Computed values

The point defect Mo$_{\mathrm{W}}$ (site 3 of 3) in V$_{2}$W$_{3}$C$_{2}$N$_{3}$ (space group P3m1) (1/12 substitution) was studied in DFT (r2SCAN), where its electronic density of states near the Fermi level (within about 0.4 eV) equals 0.231 states/eV per atom.
Al$_{2}$S$_{3}$ (space group Cmc2$_{1}$) was studied in r²SCAN+rVV10, where its volume per atom equals 19 Å³ per atom.
Within MACE-MPA-0 (machine-learned potential), KRbSn$_{2}$S$_{3}$ (space group R-3m) is found to have an elastic modulus C$_{44}$ of 3.37 GPa, a highest Γ-point phonon frequency of the simulation cell of 340.8 cm-1, a VRH Poisson's ratio of 0.324, a longitudinal sound velocity v$_{l}$ (polycrystalline) of 3.049 km/s, a polycrystalline shear wave velocity of 1.556 km/s and an elastic-constant Debye temperature T$_{D}$ of 156.1 K.
The neutral point defect V$_{\mathrm{Hf}}$ (site 1 of 2) in Hf$_{4}$Nb$_{2}$C$_{3}$N$_{3}$ (space group P2/m) (24-atom supercell, referenced to the pure elements) was studied in MACE-MPA-0 (machine-learned potential), where its E$_{form}$ equals 4.9 eV.
Hg substituting for Ga (site 1 of 2) in Ga3Al4As7 (space group I-4m2) (1 in 6) was studied in DFT (PBEsol), where its substitutional energy equals 1.5 eV.
Within AM05, the neutral point defect V$_{\mathrm{F}}$ in LiTl$_{2}$GaF$_{6}$ (space group P-3m1) (simulation box of 30 atoms) is found to have a calculated largest spacing between adjacent energy levels near the Fermi level of 3.030 eV and a calculated HOMO-LUMO gap of 0.426 eV.
Within DFT (PBEsol), FrCdI$_{3}$ (space group C2/m) is found to have a calculated direct band gap of 2.615 eV.
Y$_{3}$IrAg$_{2}$ (space group P-3m1) was studied in DFT (PBEsol), where its formation enthalpy equals -0.5 eV atom⁻¹.